Computed values

monoclinic Ga₃Al₂Bi₂Sb₃ (space group C2, no. 5); PET-OMat-S (machine-learned potential); V/N 31 Å³ per atom
tetragonal ZnNi₂Si₂ (space group I4/mmm, no. 139); TM; formation energy per atom -0.2 eV/atom
monoclinic CoNi₃Pd₂ (space group P2/m, no. 10); EAM (force field) (remark: without LO-TO splitting); top zone-centre optical mode 277 cm-1
tetragonal V₃Ni₂ (space group I4/mmm, no. 139), +1% axial strain in the [001] direction; r2SCAN+rVV10; near-Fermi-level density of states (DOS, window half-width ≈ 0.2 eV) 0.849 states/eV per atom; E_strained − E_unstrained 1.133 meV/atom; stress along the uniaxial loading direction (positive for tension) 3.115 GPa
orthorhombic OsPSb (space group Pmn2₁, no. 31), fixed OsAsSb cell; LDA; theoretical band gap 0.4 eV
rhombohedral InGa₄P₅ (space group R3m, no. 160); PET-OMat-S (machine-learned potential); elastic tensor component C44 39.04 GPa; Poisson's ratio (Voigt–Reuss–Hill average) 0.246; empirical-model Hv 6.577 GPa; polycrystalline longitudinal elastic wave velocity v_l 5.585 km/s; shear sound speed (polycrystalline) 3.240 km/s; Debye temperature from elastic wave velocities 382.3 K
ZnIn2SiO6 (space group R3); B3LYP; theoretical band gap 4.0 eV
orthorhombic GaAlAsSb (space group Pmm2, no. 25); PBEsol (remark: doubtful: the gap is so narrow that the bands may be crossed or inverted); theoretical band gap 0.1 eV